| Crystal | System | Functional | Remark | Result |
|---|---|---|---|---|
| MoF5 adsorbed on Mo(110) precovered with 10.7 H per nm² | 1.12 nm² cell | rev-vdW-DF2 | an adsorbed state may be short-lived | shortest bond between an Mo atom of the adsorbate and an Mo atom of the surface 2.49 Å; nearest surface Mo distance from adsorbate F 2.10 Å; longest Mo–F bond in the adsorbed species 2.31 Å |
| Mo(NH2)(HF)F3 adsorbed on the Mo/N-terminated (001) surface of β-Mo2N | - | rev-vdW-DF2 | - | shortest bond between an Mo atom of the adsorbate and an Mo atom of the surface 2.76 Å; nearest surface Mo distance from adsorbate F 2.12 Å; nearest surface Mo distance from adsorbate N 2.15 Å; longest Mo–F bond in the adsorbed species 2.46 Å; internal F-H bond length of the adsorbate 0.95 Å; internal Mo-N bond length of the adsorbate 2.06 Å |